Calculated properties

Crystal & Space group & System & Method & Result \\
\hline
HfIrGa5 & P4/mmm & neutral Hf interstitial, 28-atom cell, from the pure elements & PBEsol & defect formation energy -0.31 eV \\
LaFI$_2$ & - & Ba-for-La substitution (Ba$_{La}$) in a sheet, 1 in 9 & PBEsol & electron work function 6.47 eV \\
ZnMoF$_6$ & C2/m, No. 12 & two-dimensional (2D) nanosheet, 1 layer & HSE06 & computed VBM–CBM gap 2.28 eV \\
Cu$_2$CoSiO$_5$ & C2/m, No. 12 & - & AM05+U & net magnetization 0.56 μB/atom \\
Co$_2$PtNi$_3$ & R-3m, No. 166 & (0001) facet, 18.5 Å film & PET-OMat-S (machine-learned potential) & specific surface energy 1.60 J/m^2 \\
MgPtPdGe & F-43m, No. 216 & (110) facet, 8.8 Å film & r2SCAN & specific surface energy 0.82 J/m^2 \\
RbLiCrO4 & P31c & Cl substituting for O (5-fold site), 1 in 24 & r2SCAN & lattice parameter along the a axis 5.417 angstrom; unit-cell edge length c 9.367 angstrom; average distance from the dopant site to its nearest neighbor 2.199 angstrom; relative change in volume per atom 3.976 % \\
Sn$_2$PtS$_6$ & C2/m, No. 12 & Br-for-S substitution (Br$_{S}$) (next to 1 Pt and 2 Sn), 1 in 18 & rev-vdW-DF2 & energy of substitution 0.40 eV \\